Calculated properties

We ran LDA on r2SCAN+rVV10 geometries on Al(Zr) substitutional point defect at the 180° domain wall with (010) wall plane in FE orthorhombic Pca2_1 ZrO2 (wall without tetragonal-mode reversal or polar-layer shift, moving with O kept inside its cation tetrahedron, one q = -1 defect per 54 Å² of wall, located at (0, 0, 0) in the non-polar parent cell) (remark: not checked against measurements; the wall slides freely from some places; uncorrected for its images' field, which can attract the wall) and found that its energy barrier for the domain wall to step through the defect in the easier direction is 0.090 eV, its Ea for the wall step through the defect, harder direction is 0.234 eV, its overall migration barrier of the domain wall past the defect in the easier direction is 0.571 eV and its highest overall energy barrier for domain-wall motion past the defect in the harder direction is 0.571 eV.

When N(O) substitutional point defect at the 180° domain wall with (010) wall plane in FE orthorhombic Pca2_1 HfO2 (same tetragonal distortion in both domains, no polar-layer offset, q = -1, defect at nonpolar parent coordinates (0.25, 0.75, 0.25), 3-coordinate O site, 106 Å² of DW per defect, DW motion without O leaving its cation tetrahedron) is calculated with HSE06 on r2SCAN+rVV10 geometries (remark: not checked against measurements; uncorrected for its images' field, which can attract the wall), the energy barrier for the domain wall to step through the defect in the easier direction is 0.229 eV, the Ea for the wall step through the defect, harder direction is 0.232 eV, the overall migration barrier of the domain wall past the defect in the easier direction is 0.660 eV and the highest overall energy barrier for domain-wall motion past the defect in the harder direction is 0.664 eV.

We ran HSE06 on r2SCAN+rVV10 geometries on Si substituting for Al at the 180° domain wall on (21-30) in wurtzite AlN (kinked IDB*, kink spacing 2½ cells, migrating by kink motion, charge state +1, one defect per 82 Å² of wall) (remark: not checked against measurements; uncorrected for its images' field, which can attract the wall) and found that its energy barrier for the domain wall to step through the defect in the easier direction is 1.616 eV, its Ea for the wall step through the defect, harder direction is 1.616 eV, its overall migration barrier of the domain wall past the defect in the easier direction is 1.616 eV and its highest overall energy barrier for domain-wall motion past the defect in the harder direction is 1.677 eV.

We ran LDA on r2SCAN+rVV10 geometries on Ta(Hf) substitutional point defect at the 180° domain wall with (010) wall plane in FE orthorhombic Pca2_1 Hf0.5Zr0.5O2 (Pbca-like DW, reversed tetragonal mode, in-register polar layers, c-layered cations, q = +1, defect at nonpolar parent position (0, 0, 0), ADW = 53 Å² per defect, DW motion via the through-cation-plane O path) (remark: not checked against measurements; uncorrected for its images' field, which can attract the wall) and found that its energy barrier for the domain wall to step through the defect in the easier direction is 0.877 eV, its Ea for the wall step through the defect, harder direction is 0.893 eV, its overall migration barrier of the domain wall past the defect in the easier direction is 0.908 eV and its highest overall energy barrier for domain-wall motion past the defect in the harder direction is 0.908 eV.

We ran PBEsol on r2SCAN+rVV10 geometries on F(O) substitutional point defect at the 180° domain wall with (010) wall plane in FE orthorhombic Pca2_1 HfO2 (opposite tetragonal-mode signs in the two domains, no polar-layer offset (locally Pbca), q = +1, defect at nonpolar parent coordinates (0.25, 0.25, 0.25), 4-coordinate O site, 53 Å² of DW per defect, DW motion with O crossing the cation plane) (remark: not checked against measurements; uncorrected for its images' field, which can attract the wall) and found that its energy barrier for the domain wall to step through the defect in the easier direction is 0.894 eV, its Ea for the wall step through the defect, harder direction is 0.921 eV, its overall migration barrier of the domain wall past the defect in the easier direction is 0.935 eV and its highest overall energy barrier for domain-wall motion past the defect in the harder direction is 0.935 eV.

When Ca substituting for Al at the 180° domain wall on (11-20) in wurtzite AlN (armchair inversion domain boundary, supercell charge -1, wall cross-section 107 Å² per defect, wall advancing without bending) is calculated with LDA on r2SCAN+rVV10 geometries (remark: not checked against measurements; uncorrected for its images' field, which can attract the wall), the energy barrier for the domain wall to step through the defect in the easier direction is 1.742 eV, the Ea for the wall step through the defect, harder direction is 1.742 eV, the overall migration barrier of the domain wall past the defect in the easier direction is 2.076 eV and the highest overall energy barrier for domain-wall motion past the defect in the harder direction is 2.076 eV.

When W(Hf) substitutional point defect at the 180° domain wall with (010) wall plane in FE orthorhombic Pca2_1 Hf0.5Zr0.5O2 (wall preserving the tetragonal pattern and polar-layer registry, alternating cation layers stacked along c, defect of charge +2 at (0, 0, 0) in the nonpolar parent cell, one per 53 Å² of wall, oxygen shifting only within its metal tetrahedron as the wall advances) is calculated with HSE06 on r2SCAN+rVV10 geometries (remark: not checked against measurements; the wall slides freely from some places; uncorrected for its images' field, which can attract the wall), the energy barrier for the domain wall to step through the defect in the easier direction is 0.342 eV, the Ea for the wall step through the defect, harder direction is 0.704 eV, the overall migration barrier of the domain wall past the defect in the easier direction is 0.826 eV and the highest overall energy barrier for domain-wall motion past the defect in the harder direction is 0.826 eV.

We ran HSE06 on r2SCAN+rVV10 geometries on Zr(Hf) substitutional point defect at the 180° domain wall with (100) wall plane in FE orthorhombic Pca2_1 HfO2 (wall without tetragonal-mode reversal or polar-layer shift, moving with O kept inside its cation tetrahedron, one q = 0 defect per 51 Å² of wall, located at (0.5, 0, 0.5) in the non-polar parent cell) (remark: not checked against measurements; the fixed cell favours places midway through a step; depends on the cell's width) and found that its energy barrier for the domain wall to step through the defect in the easier direction is 0.310 eV, its Ea for the wall step through the defect, harder direction is 0.310 eV, its overall migration barrier of the domain wall past the defect in the easier direction is 0.342 eV and its highest overall energy barrier for domain-wall motion past the defect in the harder direction is 0.342 eV.

When La in place of Hf at the 180° domain wall on (010) in polar orthorhombic (Pca21) Hf0.5Zr0.5O2 (with the tetragonal pattern reversed and the polar layers in register, which is locally Pbca, cations ordered in planes that alternate along c, at +1% biaxial strain across the polar axis, charge -1, defect at (0, 0, 0) of the non-polar parent's cell, one defect per 53 Å² of wall, wall moving with oxygen crossing the cation plane) is calculated with LDA on r2SCAN+rVV10 geometries (remark: not checked against measurements; uncorrected for its images' field, which can attract the wall), the energy barrier for the domain wall to step through the defect in the easier direction is 0.741 eV, the Ea for the wall step through the defect, harder direction is 0.822 eV, the overall migration barrier of the domain wall past the defect in the easier direction is 0.884 eV and the highest overall energy barrier for domain-wall motion past the defect in the harder direction is 0.957 eV.

We ran HSE06 on r2SCAN+rVV10 geometries on As substituting for N at the 180° domain wall on (21-30) in wurtzite GaN (kinked IDB*, kink spacing 2½ cells, migrating by kink motion, charge state 0, one defect per 87 Å² of wall) (remark: not checked against measurements) and found that its energy barrier for the domain wall to step through the defect in the easier direction is 0.922 eV, its Ea for the wall step through the defect, harder direction is 0.934 eV, its overall migration barrier of the domain wall past the defect in the easier direction is 1.298 eV, its highest overall energy barrier for domain-wall motion past the defect in the harder direction is 1.335 eV and its total barrier to moving the same area of domain wall with no defect present is 1.137 eV.

We ran r2SCAN+rVV10 on Y substituting for Al at the 180° domain wall on (21-30) in wurtzite AlN (IDB*, 1 kink/2½ cells, kinks shift with the DW step, ε_biaxial = -2% ⊥ polar axis, q = 0, 1 defect/81 Å² of DW) (remark: not checked against measurements) and found that its energy barrier for the domain wall to step through the defect in the easier direction is 0.997 eV, its Ea for the wall step through the defect, harder direction is 1.045 eV, its overall migration barrier of the domain wall past the defect in the easier direction is 1.476 eV, its highest overall energy barrier for domain-wall motion past the defect in the harder direction is 1.516 eV and its total barrier to moving the same area of domain wall with no defect present is 1.251 eV.

We ran LDA on r2SCAN+rVV10 geometries on a nitrogen vacancy located in the (21-30) 180° domain wall of wurtzite-structure AlN (IDB*, 1 kink/2½ cells, kinks shift with the DW step, ε_biaxial = -2% ⊥ polar axis, q = +1, 1 defect/81 Å² of DW) (remark: not checked against measurements; uncorrected for its images' field, which can attract the wall) and found that its energy barrier for the domain wall to step through the defect in the easier direction is 0.696 eV, its Ea for the wall step through the defect, harder direction is 0.701 eV, its overall migration barrier of the domain wall past the defect in the easier direction is 1.489 eV and its highest overall energy barrier for domain-wall motion past the defect in the harder direction is 1.509 eV.

We ran r2SCAN+rVV10 on the Si-for-Al and C-for-N co-substitution pair at the (10-10) 180° domain wall of wurtzite-structure AlN (inversion boundary IDB* with zigzag structure, defect charge state 0, located at (0.333, 0.667, 0) and (0.333, 0.667, -0.5) of the paraelectric parent cell, periodic wall area 93 Å² per defect, wall moved without bending) (remark: not checked against measurements) and found that its energy barrier for the domain wall to step through the defect in the easier direction is 2.351 eV, its Ea for the wall step through the defect, harder direction is 3.408 eV, its overall migration barrier of the domain wall past the defect in the easier direction is 3.304 eV, its highest overall energy barrier for domain-wall motion past the defect in the harder direction is 3.994 eV and its total barrier to moving the same area of domain wall with no defect present is 3.109 eV.

When Ti substituting for Al at the 180° domain wall on (10-10) in wurtzite AlN (IDB* (zigzag) domain wall, total defect charge q = +1, one per 93 Å² of wall area, no bowing or kinks during wall motion) is calculated with r2SCAN+rVV10 (remark: not checked against measurements; uncorrected for its images' field, which can attract the wall), the energy barrier for the domain wall to step through the defect in the easier direction is 2.821 eV, the Ea for the wall step through the defect, harder direction is 2.854 eV, the overall migration barrier of the domain wall past the defect in the easier direction is 3.182 eV and the highest overall energy barrier for domain-wall motion past the defect in the harder direction is 3.226 eV.

When Hf substituting for Al at the 180° domain wall on (10-10) in wurtzite AlN (IDB* (zigzag) domain wall, total defect charge q = +1, one per 185 Å² of wall area, no bowing or kinks during wall motion) is calculated with PBEsol on r2SCAN+rVV10 geometries (remark: not checked against measurements; uncorrected for its images' field, which can attract the wall), the energy barrier for the domain wall to step through the defect in the easier direction is 5.130 eV, the Ea for the wall step through the defect, harder direction is 5.139 eV, the overall migration barrier of the domain wall past the defect in the easier direction is 5.625 eV and the highest overall energy barrier for domain-wall motion past the defect in the harder direction is 5.625 eV.

We ran PBEsol on r2SCAN+rVV10 geometries on a proton bonded to O at the 180° domain wall on (010) in polar orthorhombic (Pca2₁) ZrO2 (opposite tetragonal-mode signs in the two domains, no polar-layer offset (locally Pbca), q = +1, defect at nonpolar parent coordinates (0.25, 0.75, 0.25), 3-coordinate O site, 54 Å² of DW per defect, DW motion with O crossing the cation plane) (remark: not checked against measurements; uncorrected for its images' field, which can attract the wall) and found that its energy barrier for the domain wall to step through the defect in the easier direction is 0.645 eV, its Ea for the wall step through the defect, harder direction is 0.690 eV, its overall migration barrier of the domain wall past the defect in the easier direction is 0.721 eV and its highest overall energy barrier for domain-wall motion past the defect in the harder direction is 0.739 eV.